otherwise H-covered Ge(110), reaction GeCl2(g) → GeCl2* (addition to dangling bonds; the Ge atom bridges the two sites) at two bonded surface atoms (bare Ge and bare Ge), 1.36 nm² cell; r²SCAN+rVV10; Ge-Ge distance at the transition state (a bond that the reaction forms, shorter of two) 2.63 Å; Ge-Ge distance at the transition state (a bond that the reaction forms, longer of two) 3.19 Å; lower bound on ν‡ (imaginary mode, absolute value) 39 cm⁻¹